Calculated properties

Cs₂SnI₆ (Fm3̄m, no. 225), (111) surface plane, film 6.7 angstroms in thickness / PET-MAD-S 1.6+D3(BJ) (machine-learned potential) / surface energy 0.14 J/m^2